First-principles data

[RPBE on r2SCAN geometries] TiB2 [P6/mmm], dissolved Co, rich limits set by the pure elements or spontaneous vacancies, ignoring other compounds (remark: the same calculation in r2SCAN missed its lab check; may not be converged with the cell's size; this route is in doubt): equilibrium Ea for Ti-vacancy-assisted diffusion from the ground-state site, Ti-rich = 11.57 eV, B-rich equilibrium activation enthalpy of diffusion via V_Ti, with its most stable site as the zero of energy = 6.46 eV
[DFT-PBEsol] interstitial C at the Σ9 (221)[1-10] symmetric tilt grain boundary in fluorite CoSi2, solute coverage of one atom per 1.27 nm² (remark: not checked against measurements): change in Griffith work of interfacial separation per solute atom (Rice-Wang, negative if embrittling), solute kept at the site where cleavage finds it = 0.45 eV
[DFT-r2SCAN] interstitial hydrogen close to the interface of a HfO2/SiO2 bilayer on (001)-oriented Si0.5Ge0.5 biaxially strained to the Si lattice constant, 3.0 Å into the amorphous SiO2 from interface 2, the first interface of SiO2 with HfO2, bonded to 1 O at charge +1, bonded to 1 Si at charge -1, Fermi level at the VBM of Si0.5Ge0.5, against H2 molecules (remark: one site in one model; not checked against measurements): ΔEf, charge state -1 = 0.51 eV
[harmonic transition-state theory on RPBE//rev-vdW-DF2] HF dissociation step (HF* → F* + H*) on PtSi(011) with Si termination in the b < a < c setting: lg(k_fwd/s⁻¹) at 200 °C = 7.9, lg(k_fwd/s⁻¹) at 300 °C = 8.5, lg(k_fwd/s⁻¹) at 400 °C = 8.9, log10 of the backward rate constant in site⁻¹ s⁻¹ at 300 °C and unit coverages = -9.1, log10 of the reactive sticking coefficient at 300 °C = -5.1
[r2SCAN+rVV10] MFM capacitor at V = 0 (film: Pca21 Hf0.5Zr0.5O2 (001), both electrodes: Mo (110)), 8 cation planes thick, ordered alloy, bcc Mo strained to fit the film, abrupt single-domain model, polarization counted from cubic fluorite, polarized from bottom to top, with one O vacancy in the outermost layer at the bottom interface, one per 79 Å², neutral cell (remark: not checked against measurements): energy of vacancy formation (uncorrected, O2 reservoir at 0 K) = 4.54 eV, Bader electron transfer ΔN (defect → bottom-electrode atoms) = 0.82, number of electrons accepted from the defect by the atoms of the top electrode itself, from Bader charge analysis = 0.01
[DFT-PBEsol] AuIn2 [Fm-3m], r2SCAN structure: ρ₀λ figure of merit in the constant-mean-free-path approximation = 11.3 ×10⁻¹⁶ Ω m²
[DFT-PBEsol] Be-doped tetragonal (P42/nmc) Hf0.5Zr0.5O2 with Be on 3.12% of cation sites and compensating vacancies on 1.56% of O sites, film constrained in plane to the (111) net of the polar phase, biaxially strained by -2%, own lowest-energy orientation, alloy modeled by one Zr16Hf15BeO63 SQS (remark: not checked against measurements; the tetragonal cell is distorted, and is tetragonal only on average): tr(ε∞)/3 = 5.21
[B3LYP-D4/C-PCM] second transition state in the aqueous cleavage of the Si-O bond of Si(OH)3-OAl(OH)2(H2O) (a cluster model of a silicate of Al) by water, 3 further explicit waters, in pure water, associative path; at this point: 2 H transfers: internuclear distance of the scissile Si–O bond to the leaving group = 1.912 angstrom, imag. freq. (abs. value) = 284 1/cm
[rev-vdW-DF2//r2SCAN+rVV10] clean (110) surface of tungsten, tetrakis(tert-butoxo)hafnium adsorbed on a full inhibitor layer of acetylacetone (enol) (bound by Hacac → C5H7O2* + ½ H2; 2.7 per nm²), A = 1.48 nm² per cell (remark: not checked against measurements): adsorption energy for molecular (undissociated) adsorption, negative if favorable = -0.71 eV
[RPBE-D3//r2SCAN+rVV10] HfCp2Cl2 adsorbed on bare monoclinic WO3(001), coverage 0.92 per nm², reacted: split into HfC10H10Cl (on O and W) and Cl (on W), 1 Hf-Cl bond opened (remark: not checked against measurements; other products may be lower): adsorption energy with surface reaction, referenced to the gas-phase molecule (exothermic negative) = -0.95 eV
[r2SCAN + Boltzmann transport with a constant mean free path] Au3In2 [P-3m1], r2SCAN structure (remark: not checked against measurements; the lattice has imaginary phonons at 295 K in one or more functionals): transverse ordinary magnetoresistance Δρ/ρ0 (three-axis mean, B × mean free path = 100 T·nm) = 1.7 %, transverse ordinary magnetoresistance Δρ/ρ0 (three-axis mean, B × mean free path = 1000 T·nm) = 49 %, three-axis-averaged longitudinal orbital magnetoresistance at Bλ = 100 T·nm = 0.98 %, three-axis-averaged longitudinal orbital magnetoresistance at Bλ = 1000 T·nm = 21 %
[LDA on r2SCAN+rVV10 geometries] freestanding (001)-oriented brookite (Pbca) TiO2 film 6 cation layers thick, 1 adsorbed H2O per face per 50 Å² surface unit cell, indices based on a 9.2 × 5.4 × 5.1 Å unit cell (remark: not checked against measurements; these methods wrongly put other TiO2 phases below rutile): ΔE vs. bulk rutile (P42/mnm) + free H2O at 0 K = 166.2 meV per cation, bulk transformation energy from rutile (P42/mnm) to the polymorph from which the slab was cut = -31.7 meV per cation